{"formula": "Cs2BaH4", "sg": "I4/mmm", "xc": "OFR2", "calculated smallest direct gap [eV]": 2.571}